Calculated properties

PBEsol+D3(BJ) gives Ag3C3N3Te2S in Cm (remark: doubtful: it includes the strain energy of another functional's geometry) an energy of mixing ΔE$_{mix}$ (reference states: AgCNS and AgCNTe, both in space group R3m) of 3.275 meV per atom. BEEF-vdW gives CsCaAs in No. 129 a calculated energy gap of 1.47 eV. MS-PBEl gives CdMgSSe in R3m (-0.75% biaxial strain in the (0001) plane) a V/N of 26.1 A^3/atom. rVV10 gives NbPt$_{2}$Se$_{3}$Te$_{3}$ in No. 156 a lowest ω$_{opt}$(Γ) (< 0 if imaginary) of 22.64 cm⁻¹. r2SCAN meta-GGA predicts that Mg$_{3}$MoP$_{4}$ in No. 31 ([100] axis strained uniaxially by -0.5%) has a lowest ω$_{opt}$(Γ) (< 0 if imaginary) of 61.99 cm⁻¹. optPBE-vdW gives SrGaSi in No. 47 an electronic density of states near the Fermi level (within about 0.2 eV) of 0.396 states/eV per atom. mTASK gives SrAl2TeSe3 in Aem2 an average electron effective mass of 0.42 m_e. HSE06 hybrid DFT gives V$_{4}$Mo in No. 166 (8 GPa) a V/N of 13.0 A^3/atom. HSE06+D3 predicts that BeZn3At8 in C2 has a maximum zone-centre phonon frequency ω$_{max}$ of the modelled cell of 407.0 cm⁻¹ and an energy of mixing ΔE$_{mix}$ (reference states: BeAt$_{2}$ and ZnAt$_{2}$, both in space group Ibam) of 3.872 meV per atom. WC predicts that Ni3In in Pm-3m has a magnetization M of 0.18 μB/atom. evGW0@PBEsol gives Rb3AuBr2 in Immm a calculated energy gap of 5.77 eV. TM predicts that LiPdAu$_{6}$ in No. 139 has a calculated energy gap of 0.00 eV. r2SCAN meta-GGA predicts that Cs2Rb2I3Br in Cm (remark: doubtful) has a directional harmonic mean hole mass ⟨1/m$_{h}$*⟩⁻¹ of 1.362 m_e. MACE-MPA-0 (machine-learned potential) gives Cr5Pb in Cmmm (remark: without LO-TO splitting) a top zone-centre optical mode of 266 cm⁻¹. rVV10 gives InSb₃STeSe₄ in Cm a ΔH$_{f}$ of -0.30 eV atom⁻¹. HSE06 hybrid DFT gives ordered ScTa$_{0.5}$Nb$_{0.5}$Ge in No. 115 a ΔH$_{f}$ of -0.72 eV atom⁻¹. PBEsol+DMFT predicts that TiCrSe$_{2}$ in No. 162 has a calculated energy gap of 0.00 eV. WC gives Ti$_{2}$Nb$_{2}$VFe in No. 12 (remark: doubtful: it includes the strain energy of another functional's geometry) an energy of mixing ΔE$_{mix}$ (reference states: Ti$_{2}$V$_{3}$Fe and Ti$_{2}$Nb$_{3}$Fe, both in space group R$\bar{3}$m) of 24.90 meV per atom. DFT (PBEsol) predicts that RbCdIrI$_{4}$Cl$_{2}$ in No. 5 has a V/N of 36.3 A^3/atom. r²SCAN+D3(BJ) gives Pd$_{5}$SnSe$_{2}$ in No. 139 ((001) in-plane biaxial strain of +3%, no out-of-plane cell relaxation) (remark: without LO-TO splitting) a top zone-centre optical mode of 212 cm⁻¹. SevenNet-0 (machine-learned potential) predicts that ordered In$_{0.25}$Ga$_{0.75}$N in No. 215 ([110] axis strained uniaxially by +2%) has a strain energy of 3.041 meV per atom and a uniaxial normal stress (compression negative) of 3.800 GPa. HSE06 hybrid DFT predicts that MgCu$_{2}$Sn in No. 225 has a calculated energy gap of 0.00 eV. MS1 gives TiMo$_{2}$TaSi$_{4}$ in No. 25 a V/N of 14.8 A^3/atom. r²SCAN+rVV10 gives ordered In$_{0.25}$Ga$_{0.25}$Al$_{0.5}$P$_{0.75}$As$_{0.25}$ in No. 8 (remark: doubtful: it includes the strain energy of another functional's geometry) a ΔH$_{f}$ of -0.55 eV atom⁻¹. PET-OMat-S (machine-learned potential) predicts that SrLiBi in No. 187 (remark: without LO-TO splitting) has a top zone-centre optical mode of 349 cm⁻¹. mBJ predicts that MgGe$_{2}$I$_{6}$ in No. 12 has a calculated energy gap of 2.73 eV. LDA (VWN) predicts that BaCu$_{2}$Te$_{2}$ in No. 139 (remark: doubtful: the gap is so narrow that the bands may be crossed or inverted) has a calculated smallest direct gap of 0.136 eV. r2SCAN meta-GGA gives SrAlZn$_{2}$Si$_{2}$ in No. 164 (keeping the SrMgZn$_{2}$Si$_{2}$ lattice) a c-axis resistivity scaling figure of merit (ρ$_{0λ}$) of 71.45 10⁻¹⁶ Ω m². HSE06 hybrid DFT predicts that ordered Cd$_{0.5}$Zn$_{0.5}$SiSb$_{0.5}$P$_{1.5}$ in No. 1 (6 GPa) has a longest Si–neighbour distance in the first coordination sphere of 2.488 angstrom and a volume change of -6.577 %. DFT (PBEsol) gives K$_{2}$NbO$_{3}$F in No. 107 a lowest ω$_{opt}$(Γ) (< 0 if imaginary) of 83.59 cm⁻¹, an average ε$_{∞}$ of 3.750, an orientationally averaged refractive index in the long-wavelength limit of 1.937 and a birefringence Δn (n$_{e}$ − n$_{o}$) of -0.361. r2SCAN meta-GGA predicts that BaMg in No. 221 has a B$_{0}$ of 17 GPa. r2SCAN meta-GGA predicts that marcasite iron(II) disulfide (4 GPa) has an elastic-constant Debye temperature T$_{D}$ of 741.8 K. Measurements on FeS2 (pyrite, Pa-3) at ambient pressure find a Debye temperature of 645 K (calorimetric).